Formula	Space group	System	Method	Distance from Ni to its nearest atom (in the bulk, charge 0) [Å]	Löwdin charge of Ni (in the bulk, charge 0) [e]	Relaxation volume (in the bulk, charge 0) [Å³]
SiC	P63mc	interstitial Ni at the threading edge (a-type) dislocation, 4H polytype, Burgers vector 1/3⟨11-20⟩, line along [0001], glide plane (1-100), lowest core structure found, one defect per 10.1 Å of line	DFT (r2SCAN)	1.98	0.68	8.6